r²SCAN gives a (10-13)-oriented surface of trigonal Ca3Zn2S5 [P3m1, trigonal] an E_surf of 0.57 J/m^2.
r2SCAN+rVV10 predicts that orthorhombic MgMnTa2Se6 [Imm2, orthorhombic] has a V/N of 21.7 Å^3/atom.
r2SCAN+U gives monoclinic V2WO7 [Cm, monoclinic] a max. atomic moment of 0.73 μB, a magnetization of 0.00 T and a ferromagnetic stabilization energy relative to the lowest competing magnetic order of -12 meV per magnetic atom.
r²SCAN predicts that cubic Fe3Zn [Fm-3m, cubic] has a heat of formation of 0.04 eV/atom.